Calculated properties

Within r2SCAN+rVV10, orthorhombic YMgAlSe4 [Imma] is found to have a distance to the next valence band of 0.00 eV.
Within r2SCAN, the 193Ir nuclear gamma resonance (NGR) spectrum of orthorhombic LaIrAl [Pnma] is found to have an isomer shift against Ir metal (Ir) of 1.59 mm/s.
monoclinic Ca5Au2 [C2/c] was studied in r2SCAN, where its reflectance (450 nm) equals 66 %, its reflectance (550 nm) equals 67 %, its reflectance (633 nm) equals 65 % and its reflectance (650 nm) equals 65 %.
orthorhombic Ti3Mo2Ir [Cmmm] was studied in r2SCAN, where its electrons per atom (filled shells, Ti 3d) equals 2.8, its band centre from the Fermi level (filled shells, Ti 3d) equals -1.76 eV, its electrons per atom (filled shells, Mo 4d) equals 5.5, its band centre from the Fermi level (filled shells, Mo 4d) equals -1.73 eV, its electrons per atom (filled shells, Ir 5d) equals 7.9 and its band centre from the Fermi level (filled shells, Ir 5d) equals -3.37 eV.